{"formula": "Pr5Ir4Sn10", "sg": "P4/mbm, tetragonal", "xc": "DFT (r2SCAN)", "average atomic basin volume of praseodymium from Bader analysis [Å3]": 22.0, "average atomic basin volume of iridium from Bader analysis [Å3]": 25.7, "average atomic basin volume of tin from Bader analysis [Å3]": 25.3}
{"formula": "CoRh6Ir5", "sg": "Immm, orthorhombic", "xc": "DFT (r2SCAN)", "average atomic basin volume of cobalt from Bader analysis [Å3]": 10.0, "average atomic basin volume of rhodium from Bader analysis [Å3]": 13.3, "average atomic basin volume of iridium from Bader analysis [Å3]": 15.1}
{"formula": "CuRh5Se8", "sg": "F-43m, cubic", "xc": "DFT (r2SCAN)", "average atomic basin volume of copper from Bader analysis [Å3]": 15.3, "average atomic basin volume of rhodium from Bader analysis [Å3]": 16.5, "average atomic basin volume of selenium from Bader analysis [Å3]": 22.0}
{"formula": "BaSrAl4", "sg": "F-43m, cubic", "xc": "DFT (r2SCAN)", "average atomic basin volume of barium from Bader analysis [Å3]": 26.4, "average atomic basin volume of strontium from Bader analysis [Å3]": 19.8, "average atomic basin volume of aluminum from Bader analysis [Å3]": 25.3}
{"formula": "Li2CdSiO4", "sg": "Pnma, orthorhombic", "xc": "DFT (r2SCAN)", "average atomic basin volume of lithium from Bader analysis [Å3]": 3.0, "average atomic basin volume of cadmium from Bader analysis [Å3]": 16.2, "average atomic basin volume of silicon from Bader analysis [Å3]": 2.8, "average atomic basin volume of oxygen from Bader analysis [Å3]": 15.8}
{"formula": "GdYI6", "sg": "C2", "xc": "r²SCAN+rVV10", "average atomic basin volume of gadolinium from Bader analysis [Å3]": 18.1, "average atomic basin volume of yttrium from Bader analysis [Å3]": 15.8, "average atomic basin volume of iodine from Bader analysis [Å3]": 51.0}
{"formula": "K2Cu2US4", "sg": "C2/m, monoclinic", "xc": "DFT (r2SCAN)", "average atomic basin volume of potassium from Bader analysis [Å3]": 21.0, "average atomic basin volume of copper from Bader analysis [Å3]": 13.1, "average atomic basin volume of uranium from Bader analysis [Å3]": 19.3, "average atomic basin volume of sulfur from Bader analysis [Å3]": 28.5}
{"formula": "WRh4Pt4", "sg": "P1, triclinic", "xc": "DFT (r2SCAN)", "average atomic basin volume of tungsten from Bader analysis [Å3]": 12.5, "average atomic basin volume of rhodium from Bader analysis [Å3]": 13.8, "average atomic basin volume of platinum from Bader analysis [Å3]": 15.9}